CuBS2 [Pna2_1, #33]; AFQMC on the volume (with the RPA's size correction); bulk modulus by AFQMC: 122 GPa; volume by AFQMC: 14.09 Å³ per atom; correction by AFQMC to the volume: -0.1 %